compound	system	functional	shortest bond length Cu-Cu [Å]	longest bond length Cu-Cu [Å]	bond length Cu-C (to the adsorbate) [Å]
clean Cu(100)	surface Cu atom (bonded to 8 Cu, and to C of the adsorbate; 0.1 Å above the adsorbate-free surface's top heavy atom) beside intact adsorbed pyridine, coverage 0.99 per nm²	r2SCAN+rVV10	2.50	2.62	2.22